Simulation summary

1. ordered CdSe0.5Te0.5 [P3m1, trigonal], (11-20) slab, 11.3 Å film: WC (remark: doubtful: it includes the strain energy of another functional's geometry) surface formation energy 0.2 J m-2
2. Mo2NbTi [Imm2, orthorhombic], (010) slab, 4.4 Å film: WC (remark: doubtful: it includes the strain energy of another functional's geometry) surface formation energy 2.6 J m-2
3. ordered Cd0.2Hg0.8Te [I-4m2, tetragonal], (100) slab, 7.1 Å film: PBEsol+D3 surface formation energy 0.4 J m-2
4. WC-type NNb, (11-20) slab, 7.4 Å film: PBE surface formation energy 2.8 J m-2
5. ordered Hf0.5Zr0.5N [P4/mmm, tetragonal], (110) slab, 4.6 Å film: PET-OMAD-S (machine-learned potential) surface formation energy 1.5 J m-2
6. ReSTe [F-43m], (001) surface, 15.3 Å film: BLYP (remark: doubtful: it includes the strain energy of another functional's geometry) surface formation energy 0.3 J m-2
7. CNTiV [P4/mmm, tetragonal], (110) slab, 8.3 Å film: PET-MAD-S 1.6 (machine-learned potential) surface formation energy 1.4 J m-2
8. ordered Al0.5In0.25Ga0.25Te0.75Se0.25 [Immm, orthorhombic], (010) slab, 11.7 Å film: PBEsol surface formation energy 0.3 J m-2